Computed values

Q: What does DFT-r2SCAN give for PdSi (#129)?
A: The volumetric mass density is 7.861 g/cc, the ⟨dNN⟩ is 2.449 Å and the average distance from Pd to its 10 nearest neighbors is 2.679 Å.
Experiment gives PdSi (Pnma) a density of 7.69 g/cm³.

Q: What does r²SCAN+D3(BJ) give for W2VMoS2Te5Se (P1)?
A: The volumetric mass density is 7.740 g/cc, the ⟨dNN⟩ is 2.515 Å, the lattice parameter along the a axis is 6.840 Å, the lattice parameter b is 6.844 Å, the cell length c is 7.843 Å and the average distance from Mo to its 6 nearest neighbors is 2.629 Å.

Q: What does DFT-PBEsol give for F12Fe3MnSn2 (#5)?
A: The volumetric mass density is 4.451 g/cc, the ⟨dNN⟩ is 2.066 Å, the lattice parameter along the a axis is 11.66 Å, the lattice parameter b is 9.073 Å, the cell length c is 5.379 Å and the conventional unit cell angle β is 115.6 °.

Task: estimate the DFT-r2SCAN result for Ba6Ge4In3Zn (#5).
Answer: volumetric mass density 5.335 g/cc, ⟨dNN⟩ 3.042 Å, lattice parameter along the a axis 6.822 Å, lattice parameter b 20.56 Å, cell length c 6.821 Å and conventional unit cell angle β 97.26 °

Task: estimate the DFT-r2SCAN result for C3Hf3N3Sc2Y (#8).
Answer: volumetric mass density 8.709 g/cc, ⟨dNN⟩ 2.269 Å, lattice parameter along the a axis 5.691 Å, lattice parameter b 9.841 Å, cell length c 5.721 Å and conventional unit cell angle β 109.4 °

Task: estimate the DFT-HSE06 result for BeAg2SnTe4 (I-4).
Answer: volumetric mass density 5.853 g/cc, ⟨dNN⟩ 2.580 Å, lattice parameter along the a axis 6.348 Å, cell length c 12.02 Å and avg. NN distance (Te) 2.451 Å

Q: What does DFT-PBEsol give for CdFe2Mn2Ta (#5)?
A: The volumetric mass density is 11.12 g/cc, the ⟨dNN⟩ is 2.499 Å, the average distance from Fe to its 6 nearest neighbors is 2.393 Å and the average distance from Mn to its 6 nearest neighbors is 2.381 Å.

Q: What does DFT-PBEsol give for AlCa2Ga7 (#21)?
A: The volumetric mass density is 5.047 g/cc, the ⟨dNN⟩ is 2.660 Å, the lattice parameter along the a axis is 6.053 Å, the lattice parameter b is 10.69 Å, the cell length c is 6.053 Å and the average distance from Al to its 4 nearest neighbors is 2.582 Å.

Q: What does DFT-r2SCAN give for NbNiSi2Ta (#8)?
A: The volumetric mass density is 9.202 g/cc, the ⟨dNN⟩ is 2.411 Å, the average distance from Nb to its 15 nearest neighbors is 2.906 Å and the average distance from Ta to its 15 nearest neighbors is 2.905 Å.

Task: estimate the DFT-PBEsol result for Sr2InGaO5 (Ima2).
Answer: volumetric mass density 5.587 g/cc, ⟨dNN⟩ 2.070 Å, lattice parameter along the a axis 15.10 Å, lattice parameter b 6.029 Å, cell length c 5.742 Å and average distance from Sr to its 9 nearest neighbors 2.776 Å

Q: What does DFT-r2SCAN give for Ge2V2Zr (#127)?
A: The volumetric mass density is 7.140 g/cc, the ⟨dNN⟩ is 2.590 Å, the lattice parameter along the a axis is 6.890 Å, the cell length c is 3.316 Å and the average distance from Zr to its 4 nearest neighbors is 2.701 Å.

Q: What does DFT-r2SCAN give for Sr2CaLaNi8 (R3m)?
A: The volumetric mass density is 7.080 g/cc, the ⟨dNN⟩ is 2.703 Å, the lattice parameter along the a axis is 5.148 Å, the cell length c is 25.25 Å, the average distance from Ca to its 16 nearest neighbors is 3.042 Å and the average distance from Sr to its 16 nearest neighbors is 3.055 Å.

Task: estimate the DFT-HSE06 result for O8Sb2SrZr (#65).
Answer: volumetric mass density 5.758 g/cc, ⟨dNN⟩ 2.021 Å, lattice parameter along the a axis 6.806 Å, lattice parameter b 7.205 Å, cell length c 6.473 Å and average distance from Sb to its 4 nearest neighbors 1.984 Å

Task: estimate the DFT-r2SCAN result for La4NiPd2Pt (#25).
Answer: volumetric mass density 8.537 g/cc, ⟨dNN⟩ 2.990 Å, lattice parameter along the a axis 3.960 Å, lattice parameter b 4.572 Å, cell length c 10.98 Å and average distance from Pd to its 9 nearest neighbors 3.073 Å

Task: estimate the DFT-r2SCAN result for Pd3TiV5 (#42).
Answer: volumetric mass density 8.044 g/cc, ⟨dNN⟩ 2.549 Å, lattice parameter along the a axis 4.337 Å, lattice parameter b 12.95 Å, cell length c 9.141 Å and average distance from Ti to its 14 nearest neighbors 2.821 Å

Q: What does DFT-r2SCAN give for TaWNi12Ga2 (I4/mmm)?
A: The volumetric mass density is 10.97 g/cc, the ⟨dNN⟩ is 2.516 Å, the lattice parameter along the a axis is 5.070 Å, the cell length c is 14.23 Å, the average distance from W to its 12 nearest neighbors is 2.523 Å and the average distance from Ta to its 12 nearest neighbors is 2.542 Å.

Task: estimate the DFT-r2SCAN result for AgGaHg2Se4 (#40).
Answer: volumetric mass density 6.823 g/cc, ⟨dNN⟩ 2.501 Å, lattice parameter along the a axis 8.481 Å, lattice parameter b 8.506 Å, cell length c 12.07 Å and average distance from Ga to its 4 nearest neighbors 2.432 Å

Task: estimate the DFT-HSE06 result for O2Zr (#60).
Answer: volumetric mass density 5.507 g/cc, ⟨dNN⟩ 2.043 Å, lattice parameter along the a axis 4.961 Å, lattice parameter b 5.727 Å, cell length c 5.231 Å and average distance from Zr to its 6 nearest neighbors 2.106 Å
As measured, O2Zr (phase not stated) has a density of 5.89 g/cm³.

Task: estimate the rev-vdW-DF2 result for MoSe12Sn3Zr2 (#149).
Answer: volumetric mass density 5.819 g/cc, ⟨dNN⟩ 2.666 Å, lattice parameter along the a axis 6.653 Å, cell length c 11.78 Å, average distance from Sn to its 6 nearest neighbors 2.775 Å and average distance from Mo to its 6 nearest neighbors 2.567 Å

Q: What does DFT-r2SCAN give for BiIn4La3O12 (#6)?
A: The volumetric mass density is 7.546 g/cc, the ⟨dNN⟩ is 2.204 Å, the lattice parameter along the a axis is 5.701 Å, the lattice parameter b is 8.241 Å, the cell length c is 5.981 Å and the conventional unit cell angle β is 90.68 °.

Task: estimate the DFT-PBEsol result for Ce4Cu4O4STe3 (#107).
Answer: volumetric mass density 7.496 g/cc, ⟨dNN⟩ 2.397 Å, lattice parameter along the a axis 5.673 Å, cell length c 17.81 Å, average distance from Te to its 4 nearest neighbors 2.629 Å and average distance from S to its 4 nearest neighbors 2.360 Å

Task: estimate the DFT-r2SCAN result for Ge3Mn4Sc4Si (#6) (remark: not the ground state).
Answer: volumetric mass density 5.131 g/cc, ⟨dNN⟩ 2.642 Å, lattice parameter along the a axis 6.792 Å, lattice parameter b 3.890 Å, cell length c 7.906 Å and conventional unit cell angle β 90.14 °

Q: What does DFT-r2SCAN give for AgBi3Te4 (#139)?
A: The volumetric mass density is 8.089 g/cc, the ⟨dNN⟩ is 3.108 Å, the lattice parameter along the a axis is 6.397 Å, the cell length c is 12.49 Å and the average distance from Bi to its 6 nearest neighbors is 3.180 Å.

Q: What does DFT-HSE06 give for N2O6SbSr4Ta (#38)?
A: The volumetric mass density is 6.278 g/cc, the ⟨dNN⟩ is 2.118 Å, the lattice parameter along the a axis is 5.704 Å, the lattice parameter b is 12.51 Å, the cell length c is 5.760 Å and the average distance from Ta to its 6 nearest neighbors is 2.038 Å.